Within r2SCAN+rVV10, the (001) surface of Ta2MoO6 [P42/mnm] (8.5 Å film) is found to have a work function φ of 3.6 eV.
A (110) slab of GaRuMg [#107] (6.7 Å film) was studied in DFT (PBEsol), where its work function φ equals 4.2 eV.
A (010) slab of Al6Fe5Mn [#65] (12.1 Å film) was studied in DFT (PBEsol), where its work function φ equals 4.6 eV.
The (110) surface of YScAgCu [P4mm] (9.5 Å film) was studied in HSEsol, where its work function φ equals 3.4 eV.
A (11-20) slab of Ni2Co3Fe2 [#160] (6.2 Å film) was studied in DFT (r2SCAN), where its work function φ equals 4.2 eV.
The (110) surface of Nb3IrPt2 [P4/mmm] (7.9 Å film) was studied in hybrid DFT (HSE06), where its work function φ equals 4.5 eV.
Within hybrid DFT (HSE06), a (001) film of Au2SnBi (about 8 Å thick ({10-10} on the underlying hexagonal axes), with In for the outermost Bi) is found to have a work function φ of 4.0 eV.
Within rVV10+SOC, a (10-10) slab of TlMg2 [#189] (7.0 Å film) is found to have a work function φ of 4.0 eV.
A two-dimensional (2D) nanosheet of LuHCl [#166] (2 layers) was studied in vdW-DF-cx, where its work function φ equals 3.2 eV.
A (010) slab of Sn2Pd4Ca3 [#12] (9.0 Å film) was studied in DFT (r2SCAN), where its work function φ equals 3.9 eV.
A (110)-cut slab of CoRu2Sc3 (about 9 Å thick ({110} on the underlying cubic axes), with Rh for the outermost Co) was studied in DFT (r2SCAN), where its work function φ equals 4.1 eV.
Within DFT (PBEsol), a (0001)-cut slab of Rh (about 13 Å thick) is found to have a work function φ of 5.2 eV.
The (001) surface of Sc3MnC3 [Cmcm] (7.0 Å film) was studied in DFT (r2SCAN), where its work function φ equals 3.6 eV.
A (100) slab of Ni2Pt3Co [#12] (6.5 Å film) was studied in DFT (LDA), where its work function φ equals 5.4 eV.
A (11-20)-cut slab of Zr3O (about 11 Å thick, with Sn for the outermost Zr) was studied in DFT (r2SCAN), where its work function φ equals 4.6 eV.
A two-dimensional (2D) nanosheet of MoCu2Br6 was studied in DFT (r2SCAN), where its work function φ equals 6.0 eV.
A (001) slab of PtMg2Sr [#63] (8.1 Å film) was studied in r2SCAN+SOC, where its work function φ equals 3.2 eV.
A (110) slab of CuRh4Zr5 [#123] (7.0 Å film) was studied in DFT (r2SCAN), where its work function φ equals 3.9 eV.
A (100)-cut slab of In5Hf2 (about 10 Å thick, with Tl for the outermost In) was studied in DFT (LDA), where its work function φ equals 4.0 eV.
Within DFT (r2SCAN), a (110) slab of AlGaFe [#107] (10.7 Å film) is found to have a work function φ of 4.5 eV.
A (010)-cut slab of Au4HfSc (about 9 Å thick ({100} on the underlying tetragonal axes), with Hg for the outermost Au) was studied in DFT (r2SCAN), where its work function φ equals 4.1 eV.
A (100) slab of RhRu3 [#44] (5.4 Å film) was studied in HSEsol, where its work function φ equals 4.7 eV.
The (110) surface of Ca3Mg2Ga4 [C2/m] (12.4 Å film) was studied in DFT (LDA), where its work function φ equals 2.9 eV.
A (11-20) slab of GaGeSb [#166] (8.4 Å film) was studied in DFT (PBEsol), where its work function φ equals 4.5 eV.
A (10-10) slab of InZrSc [#194] (8.6 Å film) was studied in HSEsol+SOC, where its work function φ equals 3.7 eV.
A (010)-cut slab of ZnSc3Mg (about 10 Å thick ({001} on the underlying tetragonal axes), with Li for the outermost Sc) was studied in DFT (r2SCAN), where its work function φ equals 3.2 eV.
Within DFT (PBEsol), a (100) slab of Ni2RhFe [#139] (8.9 Å film) is found to have a work function φ of 4.8 eV.
A (001) slab of VNbB [#139] (13.0 Å film) was studied in DFT (PBEsol), where its work function φ equals 3.8 eV.
Within hybrid DFT (HSE06), the (111) surface of UGe3 [Pm-3m] (9.6 Å film) is found to have a work function φ of 4.1 eV.
A (10-10) slab of SnNi2Zr [#194] (3.7 Å film) was studied in DFT (PBEsol), where its work function φ equals 3.8 eV.
A (100) slab of Ga2IrTi5 [#139] (6.8 Å film) was studied in DFT (PBEsol), where its work function φ equals 4.6 eV.
Within DFT (r2SCAN), a (100) slab of Sn4Pd [#125] (12.9 Å film) is found to have a work function φ of 4.3 eV.